Calculated properties

1. La3YAl4O12 (Im-3m): PBE m_e* 0.56 m0
2. Bi₂Sb₂S₃Te₃ (Cm): PBE+D3(BJ) cell volume per atom 28.6 Å^3/atom
3. NiAl₅ (P2/m), (001) facet, 13.1 Å thick film: r²SCAN (remark: doubtful: the cells may differ in a second way, such as a distortion that only some of them made, so their differences needn't come from the stated change) workfunction 4.10 eV
4. HfPtS₄ (P2/m): PBE+D3(BJ) (remark: without LO-TO splitting) maximum zone-center phonon frequency (no LO-TO splitting) 347 cm⁻¹
5. NiSi, (100) film, about 8 Å thick, with Al for the outermost Si: PBEsol mean nearest-neighbour distance 2.280 Å, geometric thickness (center to center of the outermost atoms) 6.773 Å, distance from a substituted site to the nearest host atom in the film 2.337 Å
6. Mn₈Ru₄Si₃Ge (P-43m): SevenNet-l3i5 (machine-learned potential) VRH shear modulus G 42.20 GPa, Young's modulus (Voigt–Reuss–Hill average) 119.0 GPa, highest Γ-point phonon frequency of the simulation cell 333.2 cm⁻¹, mixing enthalpy with respect to F-43m Mn₂RuSi and F-43m Mn₂RuGe 6.870 meV per atom, Poisson's ratio (Hill) 0.409, speed of sound (longitudinal, polycrystalline) 5.721 km/s
7. MgCd2Zn3S3Se3 (P31m): PBE direction-averaged hole mass m_h (harmonic mean) 0.366 m0, VRH shear modulus G 20.84 GPa, Young's modulus (Voigt–Reuss–Hill average) 55.25 GPa, highest Γ-point phonon frequency of the simulation cell 335.9 cm⁻¹, mixing enthalpy with respect to P3m1 MgZnSSe and P3m1 CdZnSSe -1.065 meV per atom
8. Mo2AsP (Pmc21), (010) surface, 12.8 Å film: LDA workfunction 3.84 eV
9. TaNbAs3P (Cm): MACE-MPA-0 (machine-learned potential) VRH shear modulus G 75.41 GPa, Young's modulus (Voigt–Reuss–Hill average) 193.2 GPa, highest Γ-point phonon frequency of the simulation cell 295.3 cm⁻¹, mixing enthalpy with respect to C2/m Nb₂As₃P and C2/m Ta₂As₃P -5.159 meV per atom
10. Ca₉SnGe₂O₃ (P-3m1): PBE cell volume per atom 21.8 Å^3/atom
11. Ga2AlP2Sb (Imm2), neutral P vacancy (next to 4 Ga), under -2.25% of biaxial strain in the (001) plane ({001} on the underlying tetragonal axes), 30-atom cell, from the pure elements: MACE-MPA-0+D3(BJ) (machine-learned potential) defect formation energy 2.49 eV
12. ZrRe2 (P63/mmc), neutral N interstitial, 36-atom cell, Re-rich: LDA (remark: doubtful: it includes the strain energy of another functional's geometry) defect formation energy -1.20 eV
13. SnPbSi₂Ge₄ (Pm): LDA mixing enthalpy with respect to Amm2 SnSi₃Ge₄ and Amm2 SnPb₃Ge₄ 47.00 meV per atom, highest Γ-point phonon frequency of the simulation cell 382.3 cm⁻¹
14. HfNbS₄ (P2/m), two-dimensional structure, layer count 2: PBE+D3(BJ) DOS near E_F (about ±0.2 eV) 0.411 states/eV per atom
15. Sn₂GeSe₆ (C2/m): HSE06+D3(BJ) (remark: doubtful: the step to a band edge, which was taken from another method's bands, may not hold here) calculated direct gap E_g,dir 0.814 eV
16. tetragonal YPO₄: PBEsol E_f -3.12 eV/atom
17. ordered Mg₀.₇₅Zn₀.₂₅O (P-43m): PBE K_0 118 GPa
18. Sr₂PbHfO₆ (Fm-3m): WC calculated band gap 2.65 eV
19. TiGeSi (F222), (110) facet, 4.2 Å thick film: PBEsol mean nearest-neighbour distance 2.501 Å, distance between the top and bottom atomic planes of the slab 3.219 Å, separation of the closest pair of atoms 2.494 Å
20. CaAl₂Si₂, thin (11-20)-oriented layer, ≈8 Å thick, Ca → Y substitution at the outermost Ca sites: WC DOS near E_F (about ±0.2 eV) 0.462 states/eV per atom
21. Hf2TiCN2 (I4/mmm), neutral N vacancy, 30-atom cell: r²SCAN DOS near E_F (about ±0.4 eV) 0.272 states/eV per atom
22. Li₃Ag (Fm-3m): PBEsol cell volume per atom 16.4 Å^3/atom
23. MoO2, sheet: PBE IP 6.65 eV
24. ordered PtS₀.₅Se₁.₅ (Pm): rev-vdW-DF2 E_f -0.40 eV/atom